{"formula": "SrLaO4", "sg": "C2/m", "case": "C2/m order with 64% unlike pairs", "xc": "GGA-PBEsol", "ΔEf [eV per atom]": -2.4}
{"formula": "TiVMn2S8", "sg": "P-1", "case": "P-1 order with 33% unlike pairs", "xc": "HSE", "average DOS within approximately ±0.4 eV of the Fermi level [states/eV per atom]": 0.081, "spin polarisation in the vicinity of the Fermi level [%]": 72.09, "maximum atom-resolved spin moment [μ_B]": 3.376}
{"formula": "Hg2ZnSSe2", "sg": "Cmc21", "xc": "Stillinger-Weber (force field)", "V/N [Å³/atom]": 25}
{"formula": "Ag3GeF7", "sg": "R3m", "case": "-3% uniaxial strain along [11-20]", "xc": "HSE", "calculated Eg^dir [eV]": 2.694}